According to r2SCAN, HfCo2SiB (space group I4mm, No. 107) has an avg. Bader vol. (Hf) of 12.3 Å3, an avg. Bader vol. (Co) of 11.6 Å3, an avg. Bader vol. (Si) of 12.3 Å3 and an avg. Bader vol. (B) of 9.8 Å3. At the r2SCAN+rVV10 level, Rb3Ag2CaBr9 (space group P-3m1) shows a L* of 40, a CIE 1976 a* coordinate of 6, a color parameter b* of 38 and a chroma C* of 38. At the r2SCAN level, BaIr2Ge2 (space group Fddd, No. 70) shows an occupation n_5p per Ba atom of 6.0, a barium 5p band centre (filled states only, Fermi level at zero) of -13.78 eV, an occupation n_5d per Ir atom of 8.2, an iridium 5d band centre (filled states only, Fermi level at zero) of -3.39 eV, an occupation n_4s per Ge atom of 1.5 and a germanium 4s band centre (filled states only, Fermi level at zero) of -9.61 eV. At the r2SCAN shifted to the HSE06 gap level, SrPuV2O8 (space group I-4m2) shows a photon energy at which the direct absorption coefficient reaches 1 μm⁻¹ of 3.19 eV, a computed absorption edge offset above Eg of 0.01 eV, a photon energy at which the direct absorption coefficient reaches 10 μm⁻¹ of 3.37 eV, an absorption coefficient at 589 nm from direct transitions of 0.00 per μm and an ideal solar cell efficiency for a 0.5 μm thick absorber with direct absorption only of 2.8 %.